Simulation summary

According to rev-vdW-DF2, CHC on N-precovered Ir(111) (5.8 N/nm²) (1.03 nm² cell) (remark: this method missed its lab check on clean surfaces; the layer rearranges into a higher form than its reference, and a lower one may exist) has an energy of formation from CH4(g) and H2(g) of 3.54 eV and an adsorption energy difference from the bare surface (positive if weaker) of 1.03 eV.
At the HSE06 (relaxed in HSE06) level, a single F-for-O substitution in an amorphous oxide with cation composition In:Ga:Zn = 2:1:2 (at an O site originally bonded to Ga at 1.90 Å, In at 2.04 Å, In at 2.11 Å, Fermi level at the conduction band minimum, against ½F2 and ½O2) (remark: a learned potential made the glass; not checked against measurements; one site in one model) shows a defect formation energy, q = +1 of -1.57 eV.
According to r2SCAN+rVV10//rev-vdW-DF2, C2H5 adsorbed on Si/Ti-terminated C54-TiSi2(131) (axes a < b < c) (remark: the same calculation in rev-vdW-DF2 missed its lab check) has an energy of formation from CH4(g) and H2(g) of 0.67 eV.
According to RPBE//rev-vdW-DF2, SiFCH3* on Co/Si-terminated CoSi2(110) (remark: the same calculation in rev-vdW-DF2 missed its lab check) has an E_form using CH4, SiH4, HF and H2 gases as references of -0.99 eV.